Simulation summary

Calculations on tin(IV) oxide in P3221, No. 154 with r2SCAN+D3(BJ)-ATM yield a static k value of 8.0. In experiments on SnO2 (P42/mnm), the static permittivity is 9 (ceramic). With DFT (r2SCAN), we obtain for Fr2CuAgTiSe4 in C222 an enthalpy of formation of -1.10 eV/atom. With DFT (PBEsol), we obtain for ordered Ta2.5Nb0.5N5 in Amm2, No. 38 a longitudinal sound speed in the polycrystalline material of 6.438 km/s, a transverse elastic wave velocity in the polycrystal of 3.279 km/s and a θ_D from elastic constants of 469.3 K. Calculations on Au2HgGeTe4 in I-42m, No. 121 (uniaxially strained by -1% along [100]) with PET-MAD-S 1.6 (machine-learned potential) yield a ΔE vs. the undeformed cell of 0.172 meV atom⁻¹ and a uniaxial normal stress (compression negative) of -0.177 GPa. With SG4, we obtain for TaMoSi3C5 in R3m, No. 160 an enthalpy of formation of 0.13 eV/atom. Calculations on MgNi2Ga in P4/mmm with DFT (r2SCAN) yield an enthalpy of formation of -0.29 eV/atom. With DFT (r2SCAN), we obtain for Mg2Cd3SSe4 in R3m, No. 160 (+0.75% equibiaxial strain in (0001)) an out-of-plane strain ε_⊥ for the (0001) orientation of -0.623 %. With DFT (LDA), we obtain for Rb2NaRhI6 in P-3m1, No. 164 an average volume per atom of 37.4 Å³ per atom. With GFN1-xTB (tight binding), we obtain for In3Ga2Al2P7 in I-4m2, No. 119 a softest optical mode frequency at q = 0 (negative if unstable) of 43.05 cm-1. With DFT (PBEsol), we obtain for Ta2NbRuN4 in Pmm2 (remark: without LO-TO splitting) a top zone-centre optical mode of 630 cm-1. Calculations on InB3As4 in Cm, No. 8 with OFR2 yield an enthalpy of formation of 0.11 eV/atom. Calculations on LaCuSn3 in I4mm, No. 107 with DFT (PBEsol) yield an average volume per atom of 24.4 Å³ per atom. With DFT (PBEsol), we obtain for TiNbSb in I4mm, No. 107 an average volume per atom of 18.1 Å³ per atom. With PET-OMat-S (machine-learned potential), we obtain for CaSc2Ru in P4/mmm an average volume per atom of 24.0 Å³ per atom. With DFT (PBEsol), we obtain for HfNiRhIn in F-43m, No. 216 (at the lattice parameters of HfRuRhIn) a magnetization M of 0.00 Bohr magnetons per atom. Calculations on PtSBr2 in P21/m (+1% biaxial strain in the (100) plane) with r2SCAN+rVV10 yield an average volume per atom of 25.0 Å³ per atom.